DFT results

O2(ad) → 2 O(ad) on Ru(0001) (EtCp precoverage: 1.9 nm⁻²) (1.59 nm² cell) was studied in optB88-vdW//rev-vdW-DF2 (remark: the same calculation in rev-vdW-DF2 missed its lab check on clean surfaces' barriers; any barrier to entering the layer is left out; no saddle, as the path falls straight to the products; the top lies below the separated reactants or products), where its E_max of the proposed path vs. gas-phase reactant equals -2.65 eV.
an unsupported (101) nanosheet comprising 8 cationic layers of orthorhombic Pca21-HfO2 (polar axis c, 1×2 cell, with 1 × (O²⁻ added on the positive face and O²⁻ taken off on the negative face) per 73 Å² cell) was studied in r²SCAN+rVV10 (remark: not checked against measurements), where its cation layer 7–8 spacing (numbering from the +P face) equals 1.659 Å.
An O atom (bonded to 2 Si at 1.63 to 1.67 Å with an angle of 130°; 3.3 Å from the defect's centre; 1.1 Å into the amorphous SiO2 from the Si/SiO2 interface at the channel's lower face) at a Si dangling bond (backed by three Si) (charge 0; spin moment 1 μB; 0.6 Å into the Si from the Si/SiO2 interface at the channel's lower face) in a stack of HfO2/SiO2 on Si(001) (model 2) was studied in HSE06 ΔSCF (remark: atoms' shifts narrowly missed their lab check; one small model of the interface; the mean of any spin-split line), where its EB(O 1s) − mean EB(O 1s, interior of defect-free a-SiO2 on the upper channel face) equals -1.05 eV.
Within r²SCAN, the twin lamella three spacings thick on (111) in InSb (F-43m) (both faces together) (remark: not checked against measurements) is found to have a fault energy per unit area of 33.4 mJ/m² and an unrelaxed fault energy of 34.3 mJ/m².
a free-standing (110) film of 9 cation layers cut from rock salt (Fm-3m) AlN (bare) was studied in LDA on r²SCAN+rVV10 geometries (remark: not checked against measurements), where its specific surface energy (mean of both faces) equals 3.6 J/m^2, its energy referenced to the bulk hexagonal wurtzite (P63mc) crystal equals 760.7 meV per cation, its energy of the crystal that it was cut from relative to the bulk wurtzite (P63mc) phase equals 188.1 meV per cation and its abs. face-to-face vacuum-level offset equals 0.01 eV.
the reaction CHCHCHC* → CHCHC* + CH* on Ru/Si-terminated CsCl-type RuSi(110) was studied in r²SCAN+rVV10//rev-vdW-DF2 (remark: not checked against measurements), where its surface reaction energy ΔE, each adsorbate in its own cell equals 0.36 eV.
Al at an interstitial site in α-quartz SiO2 (P3221) was studied in G0W0 from r²SCAN + r²SCAN relaxation energies (remark: a lower state may be missing; an unsure finite-size correction; the host's gap may be too narrow; the carriers probably lie mostly on the host's atoms; not converged with the cell's size; not checked against measurements), where its transition level ε(3+/1+) measured from the VBM equals 4.32 eV.
The etch step *ReCl + *Cl → ReCl2(g) (the Re is an adatom, and takes Cl from the terrace) on Re(0001) with its terrace covered by 1.0 Cl per nm² (1.05 nm² cell) was studied in transition-state theory on RPBE//r²SCAN+rVV10 (remark: not checked against measurements; a higher saddle may lie on the way; the products lie above the transition state), where its log10 k for crossing the barrier at 25 °C (k in s⁻¹) equals -0.4, its log10 k for crossing the barrier at 250 °C (k in s⁻¹) equals 5.4 and its log10 k for crossing the barrier at 600 °C (k in s⁻¹) equals 8.5.
CaPtIn (Pnma) (r2SCAN structure, axes b < a < c) was studied in HSE06 + Boltzmann transport with a constant relaxation time (remark: the same calculation in r2SCAN missed its lab check on Hall coefficients for a constant mean free path; so anisotropic that a polycrystal's value can lie far from the mean), where its ordinary low-field Hall coefficient RH for B ∥ a at 295 K (negative for electrons) equals 5.05 ×10⁻¹⁰ m³/C, its weak-field ordinary Hall coefficient at 295 K with the magnetic field along the b axis equals 0.445 ×10⁻¹⁰ m³/C, its ordinary Hall coefficient R0 in the low-field limit (T = 295 K, H ∥ c, negative for electrons) equals 2.10 ×10⁻¹⁰ m³/C and its orientation-averaged normal Hall coefficient at 295 K (low field, negative for n-type conduction) equals 2.53 ×10⁻¹⁰ m³/C.
gaseous Ir(CNMe) (name: (methyl isocyanide)iridium) was studied in binary-encounter-Bethe (BEB) theory on Hartree-Fock orbitals with an ωB97M-V threshold (remark: not checked against measurements; Hartree-Fock's electronic state may differ from DFT's), where its maximum total electron-impact ionization cross section equals 13.1 Å² and its electron kinetic energy at the ionisation cross-section peak (E_peak) equals 71 eV.
Within HSE06 on r²SCAN geometries, interstitial Cu at the perfect 60° dislocation in Si (Fd-3m) (Burgers vector 1/2⟨110⟩, line along ⟨110⟩, glide plane (111), core structure: glide set, with a 5/7 ring and its core atoms paired along the line, one defect per 15.4 Å of line) (remark: not checked against measurements) is found to have an equilibrium charge state q at the dislocation core for EF = E_VBM + Eg/2 of 1 e, a most stable charge state in the bulk with the Fermi level at mid-gap of 1 e and an ε(+1/0) − E_VBM in the bulk of 1.05 eV.
A Ga atom (bonded to 4 O; 3.06 Å from the defect) at an O vacancy (charge 0; the missing O was bonded to 2 In and 1 Ga; nearest metals In at 1.7 Å, In at 2.1 Å, Ga at 2.4 Å, Ga at 3.1 Å and Ga at 3.4 Å) in amorphous phase of InGaZnO4 (270 K/ps quench) was studied in HSE06 on r²SCAN geometries (remark: such values missed their lab check; a learned potential made the glass; the structure isn't a minimum in HSE06), where its ⁷¹Ga quadrupolar coupling constant C_Q equals 16.4 MHz.
the gas-phase reaction cyclo[CH2CH2CH2CH2CH2CH2CH2CH2] → cyclo[CH2CH2CH2CH2CH2CH2CHCH] + H2 was studied in ωB97M-V//PBE0-D3(BJ) (remark: this method missed its lab check on main-group barriers), where its activation enthalpy at 298 K (one step) equals 480.5 kJ mol⁻¹.
Within HSE06 ΔSCF on r²SCAN geometries, Na on Zn's site next to interstitial H in wurtzite ZnO (P63mc) (charge 0, atom: Na with 4 O at 2.18 to 2.27 Å, part of the defect) (remark: such values missed their lab check, which had only other elements) is found to have a Na 1s core-level shift with respect to Na_Zn in the -1 charge state of 1.18 eV.
wurtzite ZnO with Ti replacing Zn at the 180° domain wall on (21-30) (an IDB* with a kink every 2½ cells, whose step moves those kinks, charge +2, one defect per 89 Å² of wall) was studied in PBEsol on r²SCAN+rVV10 geometries (remark: not checked against measurements), where its Eb of the pristine domain wall (same wall area) equals 0.482 eV.
Within r²SCAN, a Ga atom (bonded to 4 O; 3.56 Å from the defect) (the higher in shift of 2 such) at an O vacancy holding one H (charge +1; as H on metal; the missing O was bonded to 1 In and 2 Ga; nearest metals Ga at 2.1 Å, Ga at 2.4 Å, In at 2.7 Å, Zn at 3.2 Å and Zn at 3.2 Å) in amorphous In-Ga-Zn-O (In:Ga:Zn = 2:1:2) (remark: not checked against measurements; a learned potential made the glass; without the cell's charged background, about 0.2 eV higher per unit of positive charge; with the core hole its sign may differ) is found to have an initial-state Ga 1s binding energy relative to the average for gallium in the defect-free film of 0.43 eV and an initial-state Ga 1s core-level binding energy shift relative to the same atom in the defect-free structure of 0.37 eV.
Within ωB97M-V//ωB97X-D3(BJ), gaseous ZrOCl (name: chlorooxozirconium) (remark: spin-contaminated) is found to have a Zr 5s character of the excess-electron orbital in the relaxed anion of 67 %, a Zr 4d character of the excess-electron orbital in the relaxed anion of 13 %, an excess-electron orbital weight outside the occupied free-atom shells (relaxed anion) of 15 % and a r_rms (added-electron orbital, anion at its optimized geometry) of 2.3 Å.
An Al atom (in C6H19AlN3; bonded to 3 N, and to O of the surface) of reacted Al(NMe2)3 (turned into C6H19AlN3 (with H from the slab, on Al and O)) on amorphous Al2O3 surface with OH at an areal density of 7.2 nm⁻² (coverage 0.90 per nm²) was studied in PBEsol ΔSCF on r²SCAN+rVV10 geometries (remark: not checked against measurements; one small patch, and a learned potential made the glass; the surface is metastable, as it has a lower form; other products may be lower), where its core-level Al 2p3/2 binding-energy shift (relative to Al bonded to 3 N in gaseous Al(NMe2)3) equals 0.49 eV.
Within scalar-relativistic Hartree-Fock, a single gas-phase pair of neutral H and Sr atoms (lowest electronic state found, head-on collision, by centre-of-mass energy) (remark: not checked against measurements) is found to have a r_min at 1 eV of 1.514 Å, a r_min at 3 eV of 1.359 Å, a r_min at 10 eV of 1.074 Å, a r_min at 30 eV of 0.782 Å, a r_min at 100 eV of 0.519 Å and a r_min at 300 eV of 0.3211 Å.
Within r²SCAN+rVV10, the etch step *WCl3 + *Cl → WCl4(g) (the W is an adatom, and takes Cl from the terrace) on W(110) with its terrace covered by 3.5 Cl per nm² (1.13 nm² cell) (remark: not checked against measurements; a higher saddle may lie on the way; a structure isn't fully relaxed) is found to have a reverse barrier from the adsorbed products of 0.14 eV.
Within harmonic transition-state theory on RPBE//rev-vdW-DF2, the reaction CH3CH2CH3* → CH3CHCH3* + H* on Si-terminated NiSi2(111) is found to have a log₁₀(k_−1/s⁻¹), reverse step, per site with θ = 1 for each reacting adsorbate, T = 300 °C of -2.3 and a log10 of the reactive sticking coefficient at 300 °C of -19.3.
Within transition-state theory on r²SCAN+rVV10, the reaction 2 CH3S* → (CH3S)2 at a full inhibitor layer of methanethiol (bound by MeSH → CH3S* + ½ H2; 6.1 per nm²) on pristine Cu(111) (1.48 nm² cell) (remark: this method missed its lab check on layers' densities and losses; with estimated vibrations) is found to have a base-10 logarithm of the per-site net rate in s⁻¹ at 150 °C, assuming no competing reactions of -15.2, a base-10 logarithm of the per-site net rate in s⁻¹ at 250 °C, assuming no competing reactions of -8.9, a base-10 logarithm of the per-site net rate in s⁻¹ at 350 °C, assuming no competing reactions of -4.8 and a base-10 logarithm of the per-site net rate in s⁻¹ at 450 °C, assuming no competing reactions of -1.8.
a single gas-phase pair of neutral Cd and W atoms (lowest electronic state found, head-on collision, by centre-of-mass energy) was studied in scalar-relativistic MP2 (remark: not checked against measurements; lacks spin-orbit coupling, which matters here), where its r_min at 1 eV equals 2.221 Å, its r_min at 3 eV equals 2.051 Å, its r_min at 10 eV equals 1.795 Å, its r_min at 30 eV equals 1.519 Å and its r_min at 100 eV equals 1.219 Å.
A Si dangling bond (backed by three Si, a centre of the Pb family) near the interface of SiO2/Si(001) (model 2) (1.2 Å into the Si from interface 2, total charge 0, reaction: Si-H + H′2 → Si-H′ + HH′) was studied in RPBE (remark: one path at one site in one model; the reactants have a lower arrangement; the same calculation in HSE06 missed its lab check), where its forward activation energy equals 2.23 eV and its total-energy change from initial to final state equals -0.14 eV.
Within r²SCAN-D4//ωB97X-D3(BJ), the gas-phase dissociative ionization e⁻ + Ru(C6H6)(cod) → Ru(C6H6)⁺ + cod + 2 e⁻ (cod: 1,5-cyclooctadiene) (remark: not checked against measurements) is found to have a minimum energy thermochemically required for the reaction at 0 K of 10.16 eV.
A surface Si atom (bonded to 4 Ni and Si, and to S of the adsorbate; level with the adsorbate-free surface's top heavy atom) beside reacted MeSH (split into CH3S (on Si) and H (on Si)) on clean (010) face of orthorhombic NiSi (Pnma, shortest axis b) (coverage 0.89 per nm²) was studied in RPBE ΔSCF on r²SCAN+rVV10 geometries (remark: its lab check passed, but had no case like this; the thin slab distorts; the surface is metastable, as it has a lower form; other products may be lower), where its Si 2p3/2 core-level binding energy (CLBE, Fermi-level reference, aligned to one measured peak) equals 99.64 eV and its Si 2p3/2 binding energy shift relative to the substrate peak equals -0.04 eV.
HfCl4 adsorbed on a full inhibitor layer of (dimethylamino)trimethylsilane (bound by SiMe3(NMe2) + H* → SiC3H9* + C2H7N; 2.7 per nm²) on a-MoO3 with 4.1 OH/nm² (Mo native oxide model) (1.46 nm² cell, gas at 10 Pa) was studied in transition-state theory on rev-vdW-DF2//r²SCAN+rVV10 (remark: not checked against measurements; one patch of a glass that a learned potential made; with estimated vibrations), where its log10 of the equilibrium site occupancy (fraction of sites) by the intact molecule at 250 °C, neglecting reactions equals -6.4.
gaseous H2S (name: hydrogen sulfide) was studied in ωB97X-D3(BJ), where its r(S-H) (center to ligand) equals 1.338 Å and its angle subtended at S by two H atoms equals 93 degrees.
La2Al3Ge4 (Cmce) (r2SCAN structure, axes a < c < b) was studied in r²SCAN, where its product of bulk resistivity and electron mean free path for current along a, with constant mean free path equals 17.6 ×10⁻¹⁶ Ω m², its ρλ along the b axis at constant λ equals 50.5 ×10⁻¹⁶ Ω m², its ρ₀λ product along c (constant mean free path approximation) equals 33.2 ×10⁻¹⁶ Ω m² and its ρ0λ from the directionally averaged conductivity in the constant-mean-free-path approximation equals 28.1 ×10⁻¹⁶ Ω m².
a single gas-phase pair of neutral N and Rb atoms (lowest electronic state found, spin-unrestricted) was studied in scalar-relativistic r²SCAN (remark: spin-contaminated, so the true ground state's may differ), where its number of excess majority-spin electrons at a distance of 0.3 Å equals 0.00 and its number of excess majority-spin electrons at a distance of 0.35 Å equals 0.00.
subsurface interstitial C under the Rh(100) surface (1.7 C atoms/nm², most stable site up to 2.15 Å deep) was studied in rev-vdW-DF2, where its largest atomic displacement in the host lattice equals 0.26 Å and its host-lattice strain energy equals 0.70 eV.
Within RPBE + transition-state theory with a kT/h prefactor, a regular Hf-O bond near the interface of monoclinic HfO2(001) on amorphous SiO2 (0.3 Å into the monoclinic HfO2 from interface 1, total charge 0, reaction: Hf-O + NH3 → Hf-NH2 + H-O) (remark: one path at one site in one model; not checked against measurements) is found to have a log10 of the forward rate constant (s⁻¹) from the ZPE-corrected barrier at 125 °C of -12.2, a log10 of the forward rate constant (s⁻¹) from the ZPE-corrected barrier at 400 °C of -1.7, a log10 of the reverse-reaction rate per second with zero-point vibrational energy correction, 125 °C of 4.5 and a log10 of the reverse-reaction rate per second with zero-point vibrational energy correction, 400 °C of 8.2.